DFT results

At the HSE06 (partly with r2SCAN force constants) + T-matrix and Boltzmann transport level, As on Al's site in alpha-Al2O3 (space group R-3c) (neutral, averaged over directions) (remark: the same calculation in r2SCAN missed its lab check) shows a threshold defect concentration (10% decrease in lattice thermal conductivity κ_lat, 300 K) of 2.6e+19 per cm³ and a threshold defect concentration (50% decrease in lattice thermal conductivity κ_lat, 300 K) of 4.8e+20 per cm³. At the HSE06-D3(BJ)//r2SCAN+rVV10 level, the reaction N-H* + SiH(NMe2)3 → N-Si(NMe2)3* + H2 (first ligand exchange) on β-Si3N4(0001) surface with 6.0 NH2/nm² and 6.0 NH/nm² (1.50 nm² slab cell) (remark: not checked against measurements) shows an adsorption energy prior to reaction, negative for binding of -0.69 eV, a net reaction energy including product desorption, from separated reactants to separated products of -0.75 eV and a reaction energy from separated reactants to adsorbed products, before desorption of -0.22 eV.